First-principles data

compound	space group	functional	remark	mixing energy relative to Ta3Ti5Si8 and Ta3Hf5Si8 in the Pmm2 structure [meV/atom]
Ta3Hf4TiSi8	Pmm2, no. 25	r2SCAN	doubtful: it includes the strain energy of another functional's geometry	4.395